{"compound": "low-density a-InGaZnO₄ (ρ = 4.75 g/cm³)", "system": "O atom (bonded to 2 In and 1 Ga; 3.15 Å from the defect) at interstitial H (charge -1; as H on metal; nearest metals In at 1.7 Å, Zn at 2.8 Å, Ga at 3.6 Å and Ga at 3.8 Å)", "method": "DFT-r2SCAN", "remark": "not checked against measurements; a learned potential made the glass; usually not the lowest form at this charge; without the cell's charged background, about 0.2 eV higher per unit of positive charge; with the core hole its sign may differ", "O 1s binding energy shift in the initial-state approximation, relative to the O mean in the pristine film [eV]": -0.19, "ΔEB(O 1s, initial state) with respect to the same site in the defect-free cell [eV]": -0.30}